DFT results

Formula; System; Functional; Remark; Pair binding energy for (La_Hf–W_Hf)[-4] formed from La_Hf[-1] + W_Hf[-3] (positive means attraction) [eV]
monoclinic HfO2; complex formed by a La-for-Hf substitution and a W-for-Hf substitution (La_Hf–W_Hf); PBE0; "some electrons of La_Hf–W_Hf(-4) may be the host's own; some electrons of W_Hf(-3) may be the host's own"; 0.01